{"compound": "interstitial C atom close to the interface between SiO2 and 4H-SiC(11-20)", "system": "0.7 Å into the amorphous SiO2 from interface 2, bonded to 1 C + 1 O at charge +2, bonded to 1 C + 1 O + 1 Si at charge -2", "method": "HSE06 hybrid DFT", "remark": "one site in one model; a metastable level; this method missed its lab check; includes rebonding", "vertical +2 → +1 trap level referenced to the VBM of 4H-SiC [eV]": 2.96, "reorganization energy in the final charge state, q = +2 → +1 [eV]": 1.24, "ΔQ = (Σ m_i ΔR_i²)^½ between charge states +2 and +1 [amu^½ Å]": 5.4}